- monoclinic SnIrS(0 0 1) slab (space group P2₁/c): DFT-r2SCAN work function 4.75 eV
- trigonal Hf₃BN₂(10-12) slab (space group P-3m1): DFT-r2SCAN work function 3.11 eV
- orthorhombic Cu₂GeTe₃(0 1 0) slab (space group Imm2): r2SCAN+rVV10 work function 4.68 eV
- tetragonal LaPd₂Al₂(1 1 1) slab (space group P4/nmm): DFT-r2SCAN work function 3.66 eV
- rhombohedral Fe₈Ga(22-43) slab (space group R-3): DFT-r2SCAN work function 3.75 eV
- CsCl-type NiGa(1 1 1) slab, spin-paired calculation: DFT (LDA) work function 4.86 eV
- rhombohedral Sb₄SeS₂(10-17) slab (space group R-3m): optB88-vdW work function 4.57 eV
- monoclinic Fe₃Ir₈(3 1 -2) slab (space group C2/m): DFT-r2SCAN work function 5.25 eV
- tetragonal HoCoC(0 0 1) slab (space group P4₂/mmc): DFT-r2SCAN work function 4.68 eV
- monoclinic Zr₈N₅(1 1 0) slab (space group C2/m): DFT-r2SCAN work function 2.98 eV
- cubic LaB₁₂(1 0 0) slab (space group Fm-3m): DFT-r2SCAN work function 4.58 eV
- monoclinic Ca₂Rh₃Si₅(0 2 1) slab (space group C2/c): DFT-r2SCAN work function 2.99 eV